Computed values

Compound & Symmetry & System & Method & Remark & Result \\
\hline
elemental silicon (Si) & - & (S_{Si} + Sn_{Si}) complex, overall spin moment 0 μB when the defect charge is +2, 1 μB when it is +1 & DFT (r2SCAN) & such barriers missed their lab check, and real ones can be far lower & classical barrier for hole capture at charge state +1 (configuration-coordinate diagram) 0.40 eV; ΔEb for h⁺ capture (Marcus), initial charge state +1 0.54 eV \\
InGaZnO4 & P2/m & Sn on Ga's site next to a vacancy of O, with its cations ordered, on the O site with 2 Ga + 2 Zn neighbours at a mean 1.99 Å, net spin 1 μB at charge +2 and 0 μB at charge +1 & hybrid DFT (HSE06) & one charge is never the lowest (negative U); the pair isn't bound at some charges; such barriers missed their lab check, and real ones can be far lower & classical activation energy for electron capture at charge +2, from the CC diagram 0.26 eV; Eb (Marcus), electron capture, q = +2 0.25 eV; classical barrier for hole capture at charge state +1 (configuration-coordinate diagram) 0.00 eV; ΔEb for h⁺ capture (Marcus), initial charge state +1 0.00 eV \\
beta-trisilicon tetranitride & - & Si-site vanadium, overall spin moment 0 μB when the defect charge is +1, 1 μB when it is 0 & HISS & such barriers missed their lab check, and real ones can be far lower & classical barrier for hole capture at charge state 0 (configuration-coordinate diagram) 0.05 eV; ΔEb for h⁺ capture (Marcus), initial charge state 0 0.04 eV \\
monoclinic HfO2 & P21/c & La on Hf's site next to interstitial H, net spin 1 μB at charge -1 and 0 μB at charge -2, in a metastable form at charge -1 & hybrid DFT (HSE06) & one charge is never the lowest (negative U); such barriers missed their lab check, and real ones can be far lower & classical activation energy for electron capture at charge -1, from the CC diagram 0.23 eV; Eb (Marcus), electron capture, q = -1 0.27 eV \\
gallium mononitride (GaN) & - & (F_{N} + V_{Ga}) complex, overall spin moment 1 μB when the defect charge is +2, 2 μB when it is +1 & DD-r²SCAN & the spin is unsure; may be a broken-symmetry spin state; from an extrapolated curve; such barriers missed their lab check, and real ones can be far lower & classical barrier for hole capture at charge state +1 (configuration-coordinate diagram) 0.01 eV \\
aluminium nitride (AlN) & - & (Y_{Al} + V_{Al}) complex, M_tot = 1 μ_B at q = -2, M_tot = 0 μ_B at q = -3, metastable state at q = -2 & HISS & such barriers missed their lab check, and real ones can be far lower & classical activation energy for electron capture at charge -2, from the CC diagram 1.84 eV; Eb (Marcus), electron capture, q = -2 1.68 eV; ΔEb for h⁺ capture (Marcus), initial charge state -3 1.29 eV \\
monoclinic zirconium(IV) oxide & P2_1/c & Re_{Zr}, overall spin moment 1 μB when the defect charge is +2, 2 μB when it is +1 & DD-r²SCAN & such barriers missed their lab check, and real ones can be far lower & classical activation energy for electron capture at charge +2, from the CC diagram 1.82 eV; Eb (Marcus), electron capture, q = +2 1.89 eV \\
α-aluminum(III) oxide & - & Co_{i}, M_tot = 0 μ_B at q = +3, M_tot = 1 μ_B at q = +2, metastable state at q = +2 & DFT (r2SCAN) & such barriers missed their lab check, and real ones can be far lower & classical barrier for hole capture at charge state +2 (configuration-coordinate diagram) 0.03 eV; ΔEb for h⁺ capture (Marcus), initial charge state +2 0.02 eV \\
alpha-quartz silicon(IV) oxide & - & Sb_{Si}, overall spin moment 0 μB when the defect charge is +1, 1 μB when it is 0 & DD-r²SCAN & one vibration describes it poorly; such barriers missed their lab check, and real ones can be far lower & classical barrier for hole capture at charge state 0 (configuration-coordinate diagram) 1.91 eV; ΔEb for h⁺ capture (Marcus), initial charge state 0 1.19 eV \\
4H-carborundum & P6_3mc & B_{C}, at the k site of C, total magnetic moment 1 μ_B for q = 0 and 0 μ_B for q = -1 & hybrid DFT (HSE06) & such barriers missed their lab check, and real ones can be far lower & classical activation energy for electron capture at charge 0, from the CC diagram 2.25 eV; ΔEb for h⁺ capture (Marcus), initial charge state -1 0.03 eV \\
zinc-blende SiGe & F-43m & vacancy of Ge, an ordered alloy, net spin 1 μB at charge -1 and 2 μB at charge -2 & DD-r²SCAN & the same atoms are lower as another defect; the spin is unsure; such barriers missed their lab check, and real ones can be far lower & classical activation energy for electron capture at charge -1, from the CC diagram 0.04 eV; Eb (Marcus), electron capture, q = -1 0.04 eV; ΔEb for h⁺ capture (Marcus), initial charge state -2 0.58 eV \\
ordered Hf0.5Zr0.5O2 & Pc & W_{Hf}, overall spin moment 2 μB when the defect charge is -2, 1 μB when it is -3 & HISS & one charge is never the lowest (negative U); such barriers missed their lab check, and real ones can be far lower & classical activation energy for electron capture at charge -2, from the CC diagram 0.23 eV \\
magnesium monoxide (MgO) & - & S_{O}, overall spin moment 0 μB when the defect charge is +2, 1 μB when it is +1 & hybrid DFT (HSE06) & one vibration describes it poorly; such barriers missed their lab check, and real ones can be far lower & classical activation energy for electron capture at charge +2, from the CC diagram 1.36 eV; classical barrier for hole capture at charge state +1 (configuration-coordinate diagram) 0.54 eV \\
germanium (Ge) & - & C_{i}, overall spin moment 1 μB when the defect charge is +1, 0 μB when it is 0 & hybrid DFT (HSE06) & the spin is unsure; from an extrapolated curve; such barriers missed their lab check, and real ones can be far lower & classical barrier for hole capture at charge state 0 (configuration-coordinate diagram) 0.00 eV \\
β-Ga2O3 & C2/m & Te on O's site, on the O site with 3 Ga neighbours at a mean 1.91 Å, net spin 1 μB at charge +5 and 0 μB at charge +4 & hybrid DFT (HSE06) & it has rearranged away from the named sites; one charge is never the lowest (negative U); the same atoms are lower as another defect; an unsure charge correction; from an extrapolated curve; such barriers missed their lab check, and real ones can be far lower & classical activation energy for electron capture at charge +5, from the CC diagram 0.80 eV \\
hexagonal La2O3 & P-3m1 & Mn on La's site, net spin 4 μB at charge 0 and 5 μB at charge -1 & DFT (r2SCAN) & the carrier changes its orbital on the way; one vibration describes it poorly; from an extrapolated curve; such barriers missed their lab check, and real ones can be far lower & classical activation energy for electron capture at charge 0, from the CC diagram 0.00 eV; Eb (Marcus), electron capture, q = 0 0.02 eV \\